Computed values

crystal, system, theory, remark, Bader charge on Pt in the ground state [e], "net Bader charge of the core-ionized platinum atom, core-hole charge included [e]"
adsorbate-free Pt(111), "surface Pt atom (bonded to 9 Pt, and to C of the adsorbate; 0.2 Å above the adsorbate-free surface's top heavy atom; one of 2 alike) beside reacted InMe3 (split into CH3In (on Pt) and 2 × CH3 (on Pt)), coverage 0.94 per nm²", r²SCAN on r²SCAN+rVV10 geometries, other products may be lower, 0.07, 0.09